Co$_{2}$AgAl (P3m1), (11-20) face, 4.0 Å film by hybrid DFT (HSE06) -> density of states N(E) averaged over approximately E$_{F}$ ± 0.2 eV 0.333 states/eV per atom, spin polarization ratio near the Fermi energy 16.97 %, largest atomic spin magnetic moment 2.296 Bohr magnetons
La$_{3}$IrSn$_{3}$Ge$_{2}$ (P-62m), (10-10) face, 6.6 Å film by DFT-PBEsol -> electron work function 2.66 eV
CaTlInPbBr$_{6}$ (R3) by DFT (r2SCAN) -> elastic stiffness c33 19.91 GPa, elastic stiffness c44 8.08 GPa, mixing enthalpy with respect to R3 CaIn$_{2}$PbBr$_{6}$ and R3 CaTl$_{2}$PbBr$_{6}$ -0.023 meV atom⁻¹, ν (Hill average) 0.374, polycrystalline longitudinal sound velocity 2.433 km s⁻¹, isotropic aggregate V$_{S}$ 1.090 km s⁻¹
ScBi3O6 (P21/c), (010) surface, 12.3 Å film by DFT (LDA) (remark: doubtful: the cell may not be fully relaxed) -> electron affinity 3.54 eV